Calculations on the recoil ejection of SiHCl2 from the surface of H/Si(100)-(2×1) (1 H per dimer atom) + HCl (2.5 nm⁻²) (kick along the outward normal to the group SiHCl2 as a whole, which has 1 Si-Si bond to the surface and whose Si lies 1.08 Å below the highest atom, 1.18 nm² cell at 0 K) with PBEsol on r2SCAN geometries (remark: the same calculation in r2SCAN missed its lab check on differences between elements' cohesive energies) yield an energy to remove a neutral SiHCl2 fragment to infinity without any relaxation of 2.98 eV.
Calculations on the recoil ejection of N from the surface of rearranged form of bare β-Si3N4(0001) (kick 50° from the outward normal at a random open azimuth to the N atom, which has 2 N-Si bonds to the surface and is outermost, 1.50 nm² cell at 0 K) with HSE06 on r2SCAN geometries (remark: not checked against measurements) yield an unrelaxed removal energy of neutral N (all atoms fixed) of 7.47 eV.